Calculated properties

compound  space group  system  method  D(E) averaged from about 0.4 eV below to about 0.4 eV above E_F [states/eV per atom]
Ta7Mo  C2/m  -  HISS  0.883
hexagonal C₂N₄TaZr₅  P-6m2  neutral Ta vacancy, calculated in a cell of 48 atoms  HSE06  0.202